Simulation summary

According to TASK, interstitial F atom in the vicinity of the a-Al$_{2}$O$_{3}$/a-InGaZn$_{4}$O$_{7}$ interface (0.3 Å into amorphous Al$_{2}$O$_{3}$ from interface 1, bonded to 2 Al at charge +3 and to 1 Al + 1 Zn at charge -1) (remark: one site in one model; shallow levels aren't counted; a charge that is stable in HSE06 wasn't tried in r2SCAN) has an only stable charge state within the gap of amorphous InGaZn$_{4}$O$_{7}$ of -1 e.